Computed values

r2SCAN run on MnFe₂Pt₃ (space group P4/mmm, tetragonal) (remark: not the ground state) finished: net spin moment = 1.98 μB/atom
PBEsol run on VRuNiAu (space group Pmmm, orthorhombic), with the lattice vectors of VRuPtAu finished: net spin moment = 0.08 μB/atom